| Formula | Symmetry | Functional | Energy above hull [meV/atom] | Cohesive energy [eV/atom] | Density [g/cm³] | Formation energy with spin-orbit coupling [eV/atom] |
|---|---|---|---|---|---|---|
| PbCd₂F₆ (lead cadmium fluoride) | C2/m | DFT-r2SCAN | 66 | 3.59 | 5.75 | -2.404 |